Compound, Case, Functional, Remark, Result
a free-standing (111) film of 6 cation layers cut from polar orthorhombic (Pca21) ZrO2, "polar axis c, with 1 × (OH⁻ added on the positive face and H⁺ added on the negative face), doped with 1 Sr for Zr and 1 O vacancy per 46 Å² cell, dopants in the outermost cation layer at the polarization's positive face", r2SCAN+rVV10, not checked against measurements; includes a lasting rearrangement of the host, "mean change on doping in the bond vectors of cation layer 1, counted from the polarization's positive face 0.53 Å; mean change on doping in the bond vectors of cation layer 2, counted from the polarization's positive face 0.13 Å; mean change on doping in the bond vectors of cation layer 3, counted from the polarization's positive face 0.04 Å; mean change on doping in the bond vectors of cation layer 4, counted from the polarization's positive face 0.01 Å; mean change on doping in the bond vectors of cation layer 5, counted from the polarization's positive face 0.00 Å; mean change on doping in the bond vectors of cation layer 6, counted from the polarization's positive face 0.00 Å"
free-standing rutile (P42/mnm) TiO2(110) slab with 6 cation layers, "2×1 in-plane supercell, bare slab, 1 Sr replacing Ti plus 1 O vacancy in a 38 Å² cell, dopants in the film's middle layers", r2SCAN+rVV10, not checked against measurements, "mean doping-induced bond-vector change in cation layer 1 from the surface, averaged over both faces 0.03 Å; mean doping-induced bond-vector change in cation layer 2 from the surface, averaged over both faces 0.09 Å; mean doping-induced bond-vector change in cation layer 3 from the surface, averaged over both faces 0.68 Å"
a free-standing (110) film of 6 cation layers cut from rutile (P42/mnm) TiO2, "2×1 cell, bare, doped with 2 Nd for Ti and 1 O vacancy per 38 Å² cell, dopants in the second cation layer", r2SCAN+rVV10, not checked against measurements, "average bond-vector distortion on doping, cation layer 1 counted from the dopant side 0.24 Å; average bond-vector distortion on doping, cation layer 2 counted from the dopant side 1.11 Å; average bond-vector distortion on doping, cation layer 3 counted from the dopant side 0.15 Å; average bond-vector distortion on doping, cation layer 4 counted from the dopant side 0.04 Å; average bond-vector distortion on doping, cation layer 5 counted from the dopant side 0.02 Å; average bond-vector distortion on doping, cation layer 6 counted from the dopant side 0.01 Å"
free-standing rutile (P42/mnm) TiO2(110) slab with 6 cation layers, "2×1 in-plane supercell, bare slab, 2 Sm replacing Ti plus 1 O vacancy in a 38 Å² cell, dopants in the film's middle layers", r2SCAN+rVV10, not checked against measurements, "mean doping-induced bond-vector change in cation layer 1 from the surface, averaged over both faces 0.02 Å; mean doping-induced bond-vector change in cation layer 2 from the surface, averaged over both faces 0.09 Å; mean doping-induced bond-vector change in cation layer 3 from the surface, averaged over both faces 0.78 Å"
unsupported 6-cation-layer (001) slab cleaved from ferroelectric o-Hf0.5Zr0.5O2 (Pca21), "P along c, Hf and Zr in alternate planes, 1×2 periodicity, 2 OH⁻ on the positive polar surface and 2 H⁺ on the negative polar surface, doping 1 Mg_Hf and 1 V_O per 53 Å², dopant sites in the central layers", r2SCAN+rVV10, not checked against measurements; the doped film is only metastable, "mean change on doping in the bond vectors of cation layer 1, counted from the polarization's positive face 0.50 Å; mean change on doping in the bond vectors of cation layer 2, counted from the polarization's positive face 0.45 Å; mean change on doping in the bond vectors of cation layer 3, counted from the polarization's positive face 0.26 Å; mean change on doping in the bond vectors of cation layer 4, counted from the polarization's positive face 0.07 Å; mean change on doping in the bond vectors of cation layer 5, counted from the polarization's positive face 0.03 Å; mean change on doping in the bond vectors of cation layer 6, counted from the polarization's positive face 0.02 Å"
unsupported 6-cation-layer (001) slab cleaved from ferroelectric o-HfO2 (Pca21), "Si-doped in the outermost cation plane of the positive polar face, 1 Hf replaced per 1×2 cell of 52 Å², 2 OH⁻ per cell added to that face and 2 H⁺ to the negative face, polar axis c", r2SCAN+rVV10, not checked against measurements, "mean change on doping in the bond vectors of cation layer 1, counted from the polarization's positive face 0.20 Å; mean change on doping in the bond vectors of cation layer 2, counted from the polarization's positive face 0.09 Å; mean change on doping in the bond vectors of cation layer 3, counted from the polarization's positive face 0.03 Å; mean change on doping in the bond vectors of cation layer 4, counted from the polarization's positive face 0.01 Å; mean change on doping in the bond vectors of cation layer 5, counted from the polarization's positive face 0.00 Å; mean change on doping in the bond vectors of cation layer 6, counted from the polarization's positive face 0.00 Å"
a free-standing (101) film of 6 cation layers cut from tetragonal (P42/nmc) Hf0.5Zr0.5O2, "indexed on a 3.6 × 3.6 × 5.2 Å cell, Hf and Zr in alternate planes, bare, doped with 2 Ga for Hf and 1 O vacancy per 45 Å² cell, dopants in the outermost cation layer", r2SCAN+rVV10, not checked against measurements; the doped film is only metastable, "average bond-vector distortion on doping, cation layer 1 counted from the dopant side 0.74 Å; average bond-vector distortion on doping, cation layer 2 counted from the dopant side 0.29 Å; average bond-vector distortion on doping, cation layer 3 counted from the dopant side 0.11 Å; average bond-vector distortion on doping, cation layer 4 counted from the dopant side 0.04 Å; average bond-vector distortion on doping, cation layer 5 counted from the dopant side 0.02 Å; average bond-vector distortion on doping, cation layer 6 counted from the dopant side 0.01 Å"
unsupported 6-cation-layer (001) slab cleaved from ferroelectric o-ZrO2 (Pca21), "c-axis polar slab, 1×2 periodicity, 2 × (OH⁻ on the positive, H⁺ on the negative face), 1 La_Zr and 1 F_O per 53 Å² cell, dopants in the top cation layer of the P+ surface", r2SCAN+rVV10, not checked against measurements, "mean change on doping in the bond vectors of cation layer 1, counted from the polarization's positive face 0.27 Å; mean change on doping in the bond vectors of cation layer 2, counted from the polarization's positive face 0.14 Å; mean change on doping in the bond vectors of cation layer 3, counted from the polarization's positive face 0.05 Å; mean change on doping in the bond vectors of cation layer 4, counted from the polarization's positive face 0.02 Å; mean change on doping in the bond vectors of cation layer 5, counted from the polarization's positive face 0.01 Å; mean change on doping in the bond vectors of cation layer 6, counted from the polarization's positive face 0.00 Å"
a free-standing (111) film of 6 cation layers cut from monoclinic (P21/c) HfO2, "bare, doped with 2 Gd for Hf and 1 O vacancy per 49 Å² cell, dopants in the second cation layer", r2SCAN+rVV10, not checked against measurements, "average bond-vector distortion on doping, cation layer 1 counted from the dopant side 0.44 Å; average bond-vector distortion on doping, cation layer 2 counted from the dopant side 0.38 Å; average bond-vector distortion on doping, cation layer 3 counted from the dopant side 0.14 Å; average bond-vector distortion on doping, cation layer 4 counted from the dopant side 0.06 Å; average bond-vector distortion on doping, cation layer 5 counted from the dopant side 0.03 Å; average bond-vector distortion on doping, cation layer 6 counted from the dopant side 0.01 Å"
"freestanding HfO2 membrane with (001) faces and 6 cation layers, derived from the monoclinic P21/c polymorph", "2×1 cell, bare, 1 Mg_Hf + 1 V_O per 53 Å² cell, dopants in the second cation layer", r2SCAN+rVV10, not checked against measurements, "average bond-vector distortion on doping, cation layer 1 counted from the dopant side 0.78 Å; average bond-vector distortion on doping, cation layer 2 counted from the dopant side 0.79 Å; average bond-vector distortion on doping, cation layer 3 counted from the dopant side 0.24 Å; average bond-vector distortion on doping, cation layer 4 counted from the dopant side 0.12 Å; average bond-vector distortion on doping, cation layer 5 counted from the dopant side 0.07 Å; average bond-vector distortion on doping, cation layer 6 counted from the dopant side 0.05 Å"
free-standing rutile (P42/mnm) GeO2(110) slab with 6 cation layers, "(2×1) surface supercell, unpassivated, 2 La_Ge + 1 V_O per 36 Å², dopants in the top cation layer", r2SCAN+rVV10, not checked against measurements, "average bond-vector distortion on doping, cation layer 1 counted from the dopant side 1.39 Å; average bond-vector distortion on doping, cation layer 2 counted from the dopant side 0.10 Å; average bond-vector distortion on doping, cation layer 3 counted from the dopant side 0.03 Å; average bond-vector distortion on doping, cation layer 4 counted from the dopant side 0.01 Å; average bond-vector distortion on doping, cation layer 5 counted from the dopant side 0.01 Å; average bond-vector distortion on doping, cation layer 6 counted from the dopant side 0.00 Å"
"freestanding Hf0.5Zr0.5O2 membrane with (001) faces and 6 cation layers, derived from the monoclinic P21/c polymorph", "Hf and Zr in alternate planes, 2×1 cell, bare, doped with 1 Ta for Hf and 1 N for O per 53 Å² cell, dopants in the second cation layer at the face with the lower vacuum level before doping", r2SCAN+rVV10, not checked against measurements, mean doping-induced bond-vector change in cation layer 1 from the face with the higher pre-doping vacuum level 0.00 Å; mean doping-induced bond-vector change in cation layer 2 from the face with the higher pre-doping vacuum level 0.01 Å; mean doping-induced bond-vector change in cation layer 3 from the face with the higher pre-doping vacuum level 0.02 Å; mean doping-induced bond-vector change in cation layer 4 from the face with the higher pre-doping vacuum level 0.04 Å; mean doping-induced bond-vector change in cation layer 5 from the face with the higher pre-doping vacuum level 0.07 Å; mean doping-induced bond-vector change in cation layer 6 from the face with the higher pre-doping vacuum level 0.05 Å